According to r2SCAN + Landauer transport, chlorine at the Σ7 twist grain boundary on the (0001) plane of hcp ruthenium (substituted for Ru, areal solute concentration 0.75 atoms/nm²) (remark: this method missed its lab check on pure metals' clean boundaries; may not be converged) has a ΔRA relative to the clean boundary of -0.024 fΩ m², a RA product of 0.603 fΩ m², a mean electron reflection probability of 50.4 % and an areal Landauer conductance of 0.8358 ×10¹⁵ S/m².
At the r2SCAN + Landauer transport level, Mg at the Σ19 (331) symmetric tilt grain boundary about [1-10] in fcc Al (substituted for Al, areal solute concentration 2.88 atoms/nm²) (remark: this method missed its lab check on pure metals' clean boundaries; may not be converged) shows a ΔRA relative to the clean boundary of 0.061 fΩ m², a RA product of 0.434 fΩ m², a mean electron reflection probability of 37.4 % and an areal Landauer conductance of 0.8604 ×10¹⁵ S/m².
At the LAK + Landauer transport level, Ta in fcc Ir (at the Σ7 (321)[-111] STGB) (substituted for Ir, areal solute concentration 1.21 atoms/nm²) (remark: the same calculation in r2SCAN missed its lab check on pure metals' clean boundaries; may not be converged) shows a ΔRA relative to the clean boundary of 0.034 fΩ m², a RA product of 0.850 fΩ m², a mean electron reflection probability of 62.6 % and an areal Landauer conductance of 0.7365 ×10¹⁵ S/m².
At the LDA + Landauer transport level, the Mn-substituted Σ5 (210)[001] STGB (Ru site) of CsCl-type RuAl (boundary loaded with 2.51 solute atoms per nm²) (remark: the same calculation in r2SCAN missed its lab check on pure metals' clean boundaries; what a magnetic solute adds depends strongly on the functional; may not be converged) shows a ΔRA relative to the clean boundary of 0.31 fΩ m², a RA product of 2.00 fΩ m², a mean electron reflection probability of 72.8 % and an areal Landauer conductance of 0.3645 ×10¹⁵ S/m².
According to r2SCAN + Landauer transport, θ-CuAl2 (112)[1-10] STGB containing Mo substituted for Al (boundary loaded with 1.21 solute atoms per nm²) (remark: this method missed its lab check on pure metals' clean boundaries; may include another fault beside the boundary; a lower structure may exist; may not be converged) has a ΔRA relative to the clean boundary of 0.311 fΩ m², a RA product of 0.899 fΩ m², a mean electron reflection probability of 47.2 % and an areal Landauer conductance of 0.5249 ×10¹⁵ S/m².
At the LAK + Landauer transport level, Sn at the Σ9 (221)[1-10] symmetric tilt grain boundary in bcc Mo (substituting for Mo, 3.36 solute atoms per nm²) (remark: the same calculation in r2SCAN missed its lab check on pure metals' clean boundaries; may not be converged) shows a ΔRA relative to the clean boundary of 0.245 fΩ m², a RA product of 1.19 fΩ m², a mean electron reflection probability of 57.8 % and an areal Landauer conductance of 0.4857 ×10¹⁵ S/m².
At the PBEsol with spin–orbit coupling + Landauer transport level, S at the Σ9 (114)[1-10] symmetric tilt grain boundary in bcc W (interstitial, 1.17 solute atoms per nm²) (remark: the same calculation in r2SCAN missed its lab check on pure metals' clean boundaries; may not be converged) shows a ΔRA relative to the clean boundary of 0.080 fΩ m², a RA product of 1.68 fΩ m², a mean electron reflection probability of 57.5 % and an areal Landauer conductance of 0.3430 ×10¹⁵ S/m².
According to PBEsol + Landauer transport, grain-boundary Si in fcc Cu (Σ13 symmetric tilt, plane (431), axis [-111]) (substituted for Cu, areal solute concentration 3.07 atoms/nm²) (remark: the same calculation in r2SCAN missed its lab check on pure metals' clean boundaries; may not be converged) has a ΔRA relative to the clean boundary of 0.147 fΩ m², a RA product of 0.288 fΩ m², a mean electron reflection probability of 25.0 % and an areal Landauer conductance of 0.8673 ×10¹⁵ S/m².
At the r2SCAN + Landauer transport level, the P-substituted Σ5 (210)[001] STGB (Al site) of CsCl-type NiAl (boundary loaded with 5.45 solute atoms per nm²) (remark: this method missed its lab check on pure metals' clean boundaries; may not be converged) shows a ΔRA relative to the clean boundary of 0.151 fΩ m², a RA product of 0.968 fΩ m², a mean electron reflection probability of 49.6 % and an areal Landauer conductance of 0.5126 ×10¹⁵ S/m².
According to r2SCAN + Landauer transport, Cu on the Ni site at the (011) twin boundary in MnP-type NiSi (boundary loaded with 1.51 solute atoms per nm²) (remark: this method missed its lab check on pure metals' clean boundaries; may not be converged) has a ΔRA relative to the clean boundary of -0.11 fΩ m², a RA product of 1.73 fΩ m², a mean electron reflection probability of 49.4 % and an areal Landauer conductance of 0.2852 ×10¹⁵ S/m².
At the PBEsol + Landauer transport level, the magnesium-containing Σ = 5 (001) twist boundary in face-centred cubic Rh (substituted for Rh, areal solute concentration 2.77 atoms/nm²) (remark: the same calculation in r2SCAN missed its lab check on pure metals' clean boundaries; may not be converged) shows a ΔRA relative to the clean boundary of 0.128 fΩ m², a RA product of 0.549 fΩ m², a mean electron reflection probability of 56.5 % and an areal Landauer conductance of 1.028 ×10¹⁵ S/m².
According to PBEsol + Landauer transport, Ni substituting for Si at the (113) twin boundary in C54 TiSi2 (2.79 at./nm² of solute, a < b < c) (remark: the same calculation in r2SCAN missed its lab check on pure metals' clean boundaries; the solute changed the boundary's structure; may not be converged) has a ΔRA relative to the clean boundary of -0.080 fΩ m², a RA product of 1.58 fΩ m², a mean electron reflection probability of 48.6 % and an areal Landauer conductance of 0.3084 ×10¹⁵ S/m².